DFT results

Compound & System & Method & Remark & ΔBE(Zn 2p) relative to the Zn mean in the defect-free film [eV] \\
\hline
amorphous indium gallium zinc oxide with an atomic ratio of In:Ga:Zn = 2:1:3 & Zn atom (with a share of the trapped electrons; neighbours O at 2.01, 2.04 and 2.14 Å; nearest metal In at 2.67 Å; 4.14 Å from the defect) at an O vacancy holding one H (charge -1; as H on metal; the missing O was bonded to 3 In; nearest metals In at 2.1 Å, In at 2.6 Å, In at 2.6 Å, Ga at 2.6 Å and Ga at 3.1 Å) & HSE06 ΔSCF on r²SCAN geometries & not checked against measurements; a learned potential made the glass; the structure isn't a minimum in HSE06; it may ionize in a larger cell; metals trap two of the electrons, and in HSE06 such forms are almost never as stable as charge +1; without the cell's charged background, about 0.2 eV higher per unit of positive charge & -0.44 \\
amorphous Ga-Zn oxide (Ga:Zn = 1:5) & Zn atom (neighbours O at 1.96, 1.97 and 2.15 Å; H at 1.65 Å; nearest metal Zn at 2.80 Å; 1.65 Å from the defect) at an O vacancy holding one H (charge -1; as H on metal; the missing O was bonded to 4 Zn; nearest metals Zn at 1.6 Å, Zn at 1.8 Å, Zn at 2.1 Å, Zn at 2.3 Å and Zn at 3.1 Å) & LAK ΔSCF on r²SCAN geometries & not checked against measurements; a learned potential made the glass; it may ionize in a larger cell; metals trap two of the electrons, and in HSE06 such forms are almost never as stable as charge +1; without the cell's charged background, about 0.2 eV higher per unit of positive charge & 0.30 \\
amorphous In-Zn oxide (In:Zn = 1:3) & Zn atom (with a share of the trapped electrons; neighbours O at 2.06 and 2.08 Å; H at 1.60 Å; nearest metal Zn at 2.61 Å; 1.48 Å from the defect) at an O vacancy with one H 2.5 Å away (charge -1; as H on metal; the missing O was bonded to 1 In and 3 Zn; the metals nearest to the vacant site are Zn at 1.5 Å, Zn at 1.7 Å, In at 2.1 Å, Zn at 2.1 Å and Zn at 3.1 Å) & LAK ΔSCF on r²SCAN geometries & not checked against measurements; a learned potential made the glass; it may ionize in a larger cell; metals trap two of the electrons, and in HSE06 such forms are almost never as stable as charge +1; without the cell's charged background, about 0.2 eV higher per unit of positive charge & 0.08 \\
amorphous indium zinc oxide with an atomic In:Zn ratio of 1:2 & Zn atom (neighbours O at 1.94, 1.95, 2.01, 2.35 and 2.41 Å; nearest metal Zn at 3.00 Å; 2.47 Å from the defect) at interstitial H (charge +1; as a hydroxyl; nearest metals Zn at 2.4 Å, Zn at 2.5 Å, Zn at 2.5 Å, In at 2.6 Å and Zn at 2.6 Å) & HSE06 ΔSCF on r²SCAN geometries & not checked against measurements; a learned potential made the glass; without the cell's charged background, about 0.2 eV higher per unit of positive charge & 0.08 \\
amorphous gallium zinc oxide with an atomic Ga:Zn ratio of 2:1 & Zn atom (with a share of the trapped electrons; neighbours O at 1.98, 2.06 and 2.22 Å; nearest metal Ga at 2.49 Å; 3.62 Å from the defect) at an O vacancy holding one H (charge -1; as H on metal; the missing O was bonded to 2 Ga and 1 Zn; nearest metals Ga at 1.7 Å, Zn at 2.0 Å, Ga at 2.5 Å, Zn at 3.0 Å and Ga at 3.1 Å) & r²SCAN ΔSCF & not checked against measurements; a learned potential made the glass; metals trap two of the electrons; without the cell's charged background, about 0.2 eV higher per unit of positive charge & 0.03 \\
amorphous Ga-Zn oxide (Ga:Zn = 1:2) & Zn atom (with a share of the trapped electrons; neighbours O at 1.94, 2.00 and 2.09 Å; nearest metal Ga at 2.40 Å; 4.02 Å from the defect) at interstitial H (charge -1; as a hydroxyl; nearest metals Zn at 2.2 Å, Zn at 2.4 Å, Zn at 2.5 Å, Zn at 2.6 Å and Zn at 2.7 Å) & LAK ΔSCF on r²SCAN geometries & not checked against measurements; a learned potential made the glass; metals trap two of the electrons, and in HSE06 such forms are almost never as stable as charge +1; includes a lasting rearrangement of the glass; without the cell's charged background, about 0.2 eV higher per unit of positive charge & -0.49 \\
amorphous indium gallium zinc oxide with an atomic ratio of In:Ga:Zn = 2:1:2 & Zn atom (neighbours O at 1.98, 2.02 and 2.07 Å; H at 1.67 Å; nearest metal Zn at 2.66 Å; 1.67 Å from the defect) at interstitial H (charge -1; as H on metal; nearest metals Zn at 1.7 Å, Zn at 1.7 Å, In at 3.2 Å, In at 3.2 Å and Zn at 3.5 Å) & HSE06 ΔSCF on r²SCAN geometries & not checked against measurements; a learned potential made the glass; usually not the lowest form at this charge; without the cell's charged background, about 0.2 eV higher per unit of positive charge & 0.00 \\
amorphous indium gallium zinc oxide with an atomic ratio of In:Ga:Zn = 1:4:1 & Zn atom (neighbours O at 1.96, 2.04, 2.04, 2.07 and 2.25 Å; nearest metal Ga at 3.03 Å; 3.2 Å from the defect) at an O vacancy (charge +2; the missing O was bonded to 1 In, 2 Ga and 1 Zn; nearest metals In at 2.4 Å, Ga at 2.5 Å, Zn at 2.7 Å, Ga at 2.8 Å and Zn at 3.2 Å) & r²SCAN ΔSCF & not checked against measurements; a learned potential made the glass; includes a lasting rearrangement of the glass; without the cell's charged background, about 0.2 eV higher per unit of positive charge & -0.22 \\